Task: estimate the r2SCAN result for the (011) facet of calcium niobium oxide (CaNbO4) (space group P-1) (remark: may be polar).
Answer: specific surface energy 0.9 J/m²